Computed values

BLYP run on Cu₆In₆La (C2/m), substitutional nickel impurity at the copper site (site 1 of 2), on 1 of 12 sublattice sites finished: D(E) averaged from about 0.4 eV below to about 0.4 eV above EF = 0.307 states/eV per atom
hybrid DFT (HSE06) run on W2NCl8 (P-1), C substituting for N, 1 in 4 finished: D(E) averaged from about 0.4 eV below to about 0.4 eV above EF = 0.232 states/eV per atom
DFT (r2SCAN) run on La₂RuZn₄ (P4/nmm) finished: D(E) averaged from about 0.4 eV below to about 0.4 eV above EF = 0.367 states/eV per atom
WC run on Si₆TiV₂ (C222), substitutional niobium impurity at the vanadium site, on 1 of 8 sublattice sites finished: D(E) averaged from about 0.4 eV below to about 0.4 eV above EF = 0.371 states/eV per atom
r2SCAN+SOC run on IrRh6Zn (P4/mmm), Cu substituting for Rh (next to 4 Ir and 8 Rh), 1 in 24 finished: D(E) averaged from about 0.4 eV below to about 0.4 eV above EF = 0.960 states/eV per atom
DFT (PBEsol) run on Co₆PtRh (P4/mmm), neutral platinum vacancy defect, 32 atoms/cell finished: D(E) averaged from about 0.4 eV below to about 0.4 eV above EF = 1.272 states/eV per atom, spin polarization around the Fermi energy = -49.05 %, cell spin magnetic moment = 45.24 Bohr magnetons, largest local spin magnetic moment μ_spin = 1.807 Bohr magnetons
HSE03 run on NbSnTe2SSe (Pm) finished: D(E) averaged from about 0.4 eV below to about 0.4 eV above EF = 0.290 states/eV per atom
hybrid DFT (HSE06) run on GeSe₃Sn₂Te (Cm) finished: D(E) averaged from about 0.4 eV below to about 0.4 eV above EF = 0.265 states/eV per atom, enthalpy of mixing ΔH_mix from the C2/m end members Sn₂GeTe₄ and Sn₂GeSe₄ = 10.08 meV atom⁻¹